DFT results

Fe₂Si₈As₃P₅ (P1, #1)
functional: HSE12
remark: doubtful: it includes the strain energy of another functional's geometry
mixing energy relative to FeSi₄P₄ and FeSi₄As₄ in the P1 structure: 9.935 meV per atom